* LaFe2Ge2 (105) (#139): r2SCAN surface formation energy 1.2 J m-2
* ordered Hf0.25Ti0.75 (10-14) (#166): r2SCAN surface formation energy 1.8 J m-2
* manganese orthotellurate (11-23) (#146): r2SCAN+U surface formation energy 0.9 J m-2
* CuBeO2 (100) (#131), another cut: r2SCAN (remark: may be polar) surface formation energy 1.5 J m-2
* RaZrO3 (211) (#221): r2SCAN surface formation energy 1.3 J m-2
* Hg3AuSi2OF13 (011) (#1): r2SCAN (remark: may be polar) surface formation energy 0.3 J m-2
* SrLa5Ni2N6 (111) (#123): r2SCAN surface formation energy 0.9 J m-2
* BiScIrO6 (01-12) (#146): r2SCAN surface formation energy 0.8 J m-2